crystal, space group, system, functional, remark, result
wurtzite AlN, P63mc, "S on N's site next to a vacancy of N, charge -2", r2SCAN, "such values missed their lab check, which had only other elements", "Al 2p initial-state CLS (binding-energy scale, perfect-crystal reference) of one atom at a distance of 3.6 Å from the defect centre -0.41 eV"
α-cristobalite SiO2(101) with a single-silanol density of 4.9 nm⁻², -, "band of the O-H stretch of weakly hydrogen-bonded OH bonded to Si (the lower in wavenumber of 2 such; one mode per cell) at the reacting site after the step Hf-O-H* + AlMe3 → Hf-O-AlMe2* + CH4 (earlier: HfCl4 binds at O-H and loses Cl as HCl, then H2O replaces the grafted group's Cl with OH, releasing HCl (three times)), 1.6 nm² cell", rev-vdW-DF2, the product may have lower forms, ⟨d⟩ of the stretching bonds 0.977 angstrom
amorphous oxide of In and Zn in the atomic ratio 1:2, -, "O atom (bonded to 2 In and 2 Zn; 3.61 Å from the defect) at an O vacancy (charge 0; the missing O was bonded to 2 In and 2 Zn; nearest metals Zn at 1.7 Å, In at 2.1 Å, In at 2.1 Å, Zn at 2.7 Å and Zn at 3.3 Å)", HSE06 on r2SCAN geometries, such values missed their lab check; a learned potential made the glass; it may ionize in a larger cell, ¹⁷O C_Q 2.41 MHz
BP, #216, "in shear on (111) along [1-10], other stresses relaxed", r2SCAN, -, ΔV/V0 at shear strain γ = 21% -0.1 %; ΔV/V0 at shear strain γ = 24.5% -0.3 %; ΔV/V0 at shear strain γ = 28% -0.7 %; ΔV/V0 at shear strain γ = 31.5% -0.9 %; ΔV/V0 at shear strain γ = 35% -1.0 %; ΔV/V0 at shear strain γ = 38.5% 0.2 %
"In-Ga-Zn oxide (amorphous, 2:1:3 metal atomic ratio)", -, "O atom (bonded to 1 Ga and 2 Zn at 1.82 to 1.92 Å), defect-free, quenched sample 7", HSE06 on r2SCAN geometries, such values missed their lab check; a learned potential made the glass, ¹⁷O C_Q -3.29 MHz
reaction Ru(Me-amd)2(CO)2* → Ru(Me-amd)2(CO)* + CO* on Al-terminated RuAl(100) precovered with 1.9 Me-amd per nm², -, "1.61 nm² cell, Me-amd: N,N'-dimethylacetamidinate", r2SCAN+rVV10//rev-vdW-DF2, the same calculation in rev-vdW-DF2 missed its lab check on clean surfaces' barriers; DFT didn't follow the whole path, "barrier height from the adsorbed reactant to the transition state 0.68 eV; transition-state energy relative to that on the clean surface, both referenced to the gas phase 0.06 eV"
otherwise clean AlAs(110), -, "reaction H2(g) + Cl* → H* + HCl(g) (exchange with a surface group; the molecule's H atom bonds to the surface group's Cl atom, and the rest of the molecule stays on the surface) at a surface Al atom, a neighbouring As bears H, 1.36 nm² cell", ωB97M-V//r2SCAN+rVV10, not checked against measurements; the products lie above the transition state; the saddle covers only part of the step, "activation energy from the adsorbed state 0.92 eV; ETS relative to separated reactants 0.73 eV; max(Ej − Ei) over all states i and later states j of the reaction path, including the desorbed state 1.74 eV"
the product complex of the gas-phase abstraction Ti(CH3)Cl3 + SiCl3 → Ti(CH3)Cl2 + SiCl4, -, doublet, ωB97M-V//ωB97X-D3(BJ), not checked against measurements, ΔH_298 with respect to the isolated reactants -98.5 kJ/mol
antiferrodistortive TiSrO3, -, "Ag(Ti), charge -2, spin 1/2, about Ci symmetry, nucleus: O with 2 Ti at 1.88 to 2.01 Å and 2 Sr at 2.57 to 2.65 Å, 5.9 Å from the atom with the most spin, mean of 2 alike", r2SCAN on HSE06 geometries, some of the distortion may be the host's own; in a test radical the isotropic part was over 25% off the all-electron value, ¹⁷O hyperfine coupling (Axx + Ayy + Azz)/3 -3.00 MHz; A_dip(¹⁷O) (A∥ = A_iso + 2A_dip) -0.87 MHz
β-Ga2O3, -, "Fe(Ga), octahedral Ga site, charge +1, 2 unpaired electrons, no free-carrier scattering, 1e20 defects/cm³", HSE06 (partly with r2SCAN force constants) + T-matrix and Boltzmann transport, the same calculation in r2SCAN missed its lab check on dopants that give free carriers; leaves out scattering by the defect's spin or reorientation; the change in the bonds probably reaches beyond the atoms calculated, mean phonon-defect scattering rate at 1.5 THz (mass perturbation only) 0.016 ns⁻¹; mean phonon-defect scattering rate at 2 THz (mass perturbation only) 0.062 ns⁻¹; mean phonon-defect scattering rate at 3 THz (mass perturbation only) 0.32 ns⁻¹; mean phonon-defect scattering rate at 4 THz (mass perturbation only) 2.8 ns⁻¹; mean phonon-defect scattering rate at 6 THz (mass perturbation only) 5.0 ns⁻¹
amorphous oxide of In and Zn in the atomic ratio 1:5, -, "O atom (bonded to 4 Zn; 3.41 Å from the defect) at an O vacancy (charge +2; the missing O was bonded to 4 Zn; nearest metals Zn at 1.7 Å, Zn at 2.4 Å, Zn at 2.7 Å, Zn at 2.9 Å and In at 3.1 Å)", r2SCAN, "not checked against measurements; a learned potential made the glass; includes a lasting rearrangement of the glass; without the cell's charged background, about 0.2 eV higher per unit of positive charge; with the core hole its sign may differ", O 1s XPS binding energy shift (initial-state approximation) referenced to the mean of all O sites in the defect-free film -0.25 eV; initial-state O 1s core-level binding energy shift relative to the same atom in the defect-free structure -0.26 eV
oxidation of the Si–Ge bond in Si(OH)3-GeH3 (a cluster model of SiGe) by aqueous H2O2 in the presence of HF, -, "3 further explicit waters, etchant at 1 mol/L, its parts already together, multistep oxidation", LC-ωPBE-D3(BJ)/SMD//B3LYP-D4, this method missed its lab check, "ΔG(separated reactants → reactant complex) at 25 °C 11.7 kJ/mol; free energy of the adduct intermediate relative to the isolated reactants at 25 °C 70.2 kJ/mol; relative Gibbs energy of transition state 2 (separated reactants = 0), Ge–O formation with Si–Ge and O–O cleavage and 3 H transfers, 25 °C 115.0 kJ/mol; relative Gibbs energy of the post-reaction complex (25 °C, separated reactants as zero) -471.7 kJ/mol"
gaseous TePh2, -, name: diphenyltellurium, ωB97M-V//ωB97X-D3(BJ), -, Te 5p weight in the hole orbital created by vertical ionization 79 %; C 2p weight in the hole orbital created by vertical ionization 20 %; RMS radius of the orbital vacated by vertical ionization 2.2 angstrom
otherwise hydrogen-terminated Si(001)-2×1 surface, -, "reaction GeCl3* + H* → GeCl2* + HCl(g) (elimination from an adsorbed fragment; the group's Cl leaves with the other site's H) at the two atoms of one dimer (Si-GeCl3 and Si-H), 2.36 nm² cell", rev-vdW-DF2//r2SCAN+rVV10, not checked against measurements; the path's product lies well above the lowest; the saddle may be that of another motion, "reverse activation barrier Ea,r with respect to the adsorbed products 0.02 eV"
the reaction MoF5* → MoF4* + F* on Mo(110) precovered with 10.7 CO per nm², -, 1.12 nm² cell, rev-vdW-DF2, -, "d(Mo–F) at the transition state for the bond being cleaved 2.81 angstrom; ν‡ (magnitude of the imaginary frequency, fixed slab) 40 cm^-1; net charge on the adsorbate at the saddle point (Bader partitioning) -0.25 e; zero-point vibrational energy correction to the forward reaction barrier 0.00 eV"
amorphous In-Ga oxide (In:Ga = 1:2), -, "O atom (bonded to 1 In and 2 Ga; 2.52 Å from the defect) at an O vacancy holding one H (charge -1; as H on metal; the missing O was bonded to 2 In and 1 Ga; nearest metals In at 1.9 Å, In at 1.9 Å, Ga at 1.9 Å, In at 3.3 Å and Ga at 3.5 Å)", r2SCAN, "not checked against measurements; a learned potential made the glass; metals trap two of the electrons, and in HSE06 such forms are almost never as stable as charge +1; without the cell's charged background, about 0.2 eV higher per unit of positive charge; with the core hole its sign may differ", O 1s XPS binding energy shift (initial-state approximation) referenced to the mean of all O sites in the defect-free film 0.12 eV; initial-state O 1s core-level binding energy shift relative to the same atom in the defect-free structure -0.23 eV
"aqueous cleavage of the Si-Si bond of SiH-Si at a corner of a ten-atom cage cut from silicon and capped with H, as on a (111) face (a cluster model of silicon) by F⁻ with NH4⁺", -, "3 further explicit waters, etchant at 1 mol/L, its parts already together, direct path with no adduct", ωB97M-V/C-PCM//B3LYP-D4, "this method missed its lab check; no saddle was found, so a constrained structure stands in for it", "free energy of TS1 (forming Si-F, breaking Si-Si) relative to isolated reactants at 25 °C 111.7 kJ/mol"
"elementary step SiCl4(ads) → SiCl3(ads) + Cl(ads) on CsCl-structured RuSi(110) terminated by both Ru and Si, at a trimethylenemethane precoverage of 2.1 nm⁻²", -, "0.97 nm² cell, tmm: trimethylenemethane", rev-vdW-DF2, this method missed its lab check on clean surfaces' barriers; DFT didn't follow the whole path; the clean surface's value is doubtful, "transition-state energy relative to that on the clean surface, both referenced to the gas phase -0.01 eV"
(V_N + Cl) near the interface of GaN(0001) with overlying Al2SiO5, -, "1.5 Å into the GaN from interface 1, the Ga face, (0001), of GaN against Al2SiO5", HISS, one site in one model; the defect moves or rebonds away from this site; includes a wider rearrangement of the stack; not checked against measurements, "energy released on binding a free Cl atom, with the defect in charge state +2 both before and after 2.21 eV; chlorine binding energy referenced to the free atom (Fermi energy at the GaN valence-band maximum, positive if favourable) -0.92 eV; Cl binding energy relative to the gas-phase atom (positive when bound, EF midway between the VBM and CBM of GaN) 1.11 eV"
CH3I* → CH3* + I* on the Sc/Si-terminated ScSi(010) surface (lattice constants c < a < b), -, -, harmonic transition-state theory on RPBE//rev-vdW-DF2, -, "log10 kf(200 °C) in s⁻¹ 12.1; log10 kf(300 °C) in s⁻¹ 12.3; log10 kf(400 °C) in s⁻¹ 12.5; log10 of the reverse rate constant in s⁻¹ at 300 °C, per site at unit coverages -7.9; log10 of the reaction probability per gas-surface collision at 300 °C -0.2"
an O vacancy holding one H in amorphous In-Hf-Zn oxide (In:Hf:Zn = 3:1:2), -, mean over sites, DD-PBE0 + transition-state theory with r2SCAN prefactors, a learned potential made the glass; not checked against measurements, "log10(rate/s⁻¹) at T = 100 °C, metal-bound H hopping to another metal by the lowest-barrier path, charge +1 -2.9; log10(rate/s⁻¹) at T = 250 °C, metal-bound H hopping to another metal by the lowest-barrier path, charge +1 1.7; log10(rate/s⁻¹) at T = 400 °C, metal-bound H hopping to another metal by the lowest-barrier path, charge +1 4.3"
"MoO2(NH2)Cl + NH3 → MoO2(NH2)2 + HCl TS (protolysis, gas phase)", -, singlet path, ωB97X-D3(BJ), -, incipient H–Cl bond distance 1.48 angstrom; H–Cl Mayer bond order (forming bond) 0.64
amorphous Si3N4 with 4.3 F and 4.3 NH per nm², -, "Zr atom (bonded to 4 Cl, and to N of the surface) of intact adsorbed ZrCl4, coverage 0.86 per nm²", PBEsol ΔSCF on r2SCAN+rVV10 geometries, "its lab check passed, but had no case like this; one small patch, and a learned potential made the glass; the surface is metastable, as it has a lower form; its calibration, in a metal, may not carry over; less sure for a transition metal in a compound", BE(Zr 3d5/2) relative to E_vac of the surface prior to adsorption (single-line experimental calibration) 187.01 eV
"Mg/W-codoped Hf0.5Zr0.5O2 in the antipolar Pbca phase, 6.25 cation% Mg and 6.25 cation% W", -, "stress-free, one quasi-random Hf14Zr14Mg2W2O64 cell", r2SCAN+rVV10, -, crystal volume per cation-sublattice site 32.89 Å^3
reaction W(CH3)6(g) + Si2H6(g) → W(SiH3)(CH3)5(g) + SiH3CH3(g), -, -, ωB97M-V//ωB97X-D3(BJ), "not checked against measurements; part of the path wasn't followed, so the barrier may be higher", ΔH‡(298 K) from separated reactants on the singlet surface 115.3 kJ/mol
clean (101) face of TiO2 in the anatase structure, -, "Ti atom (bonded to 4 Cl, and to 2 O of the surface) of intact adsorbed TiCl4, coverage 0.86 per nm²", r2SCAN ΔSCF on r2SCAN+rVV10 geometries, "its lab check passed, but had no case like this; less sure for a transition metal in a compound", "Ti 2p3/2 chemical shift referenced to the substrate's own Ti 2p3/2 line -0.02 eV; Ti 2p3/2 core-level shift excluding final-state screening, relative to the same line of the substrate 0.23 eV; final-state relaxation term in BE(Ti 2p3/2) − BE(substrate Ti 2p3/2) -0.25 eV"
amorphous In-Ga-Zn oxide (In:Ga:Zn = 10:1:1), -, "In atom (bonded to 6 O; 3.88 Å from the defect) at an O vacancy (charge 0; the missing O was bonded to 4 In; nearest metals In at 1.7 Å, In at 2.0 Å, In at 2.5 Å, In at 2.9 Å and Zn at 3.7 Å)", HSE06 on r2SCAN geometries, "such values missed their lab check, which had only other elements; a learned potential made the glass", ¹¹⁵In NQCC (C_Q) -242 MHz
pristine palladium (111) substrate, -, "In atom (in CH3In; bonded to C, and to 3 Pd of the surface) of reacted InMe3 (split into CH3In (on Pd) and 2 × CH3 (on Pd)), coverage 0.95 per nm²", PBEsol ΔSCF on r2SCAN+rVV10 geometries, not checked against measurements; other products may be lower, work-function-corrected In 3d5/2 core-level shift relative to In bonded to 3 C in gaseous InMe3 (adsorbate-free surface Φ added) -1.28 eV
TiSi, Pnma, "free-standing 1.95 nm thick (100) film, 24 atomic layers, both faces Ti-terminated and cut 0.86 Å above the next Si layer", RPBE on rescaled r2SCAN geometries, -, DOS at EF 0.390 states/(eV atom)
h-BN, #194, "Al(B)-Be(B), at the measured lattice, charge 0, spin 1/2, about C1 symmetry, nucleus: Al with 4 N at 1.75 to 2.03 Å, part of the defect, 1.79 Å from the atom with the most spin", r2SCAN on HSE06 geometries, "the sign means little, as η is near 1", e²qQ/h of ²⁷Al -12.3 MHz
amorphous oxide of In and Ga in the atomic ratio 1:5, -, "O atom (bonded to 2 Ga at 1.79 Å), defect-free, quenched sample 3", HSE06 on r2SCAN geometries, such values missed their lab check; a learned potential made the glass, ¹⁷O C_Q 5.57 MHz
added Fe atom in a-Al2O3, -, "charge 0, mean over cells' lowest sites", r2SCAN, a learned potential made the glass, "Bader effective charge of Fe, positive for electron loss 0.17 e; total spin moment of the cell 2.5 μ_B"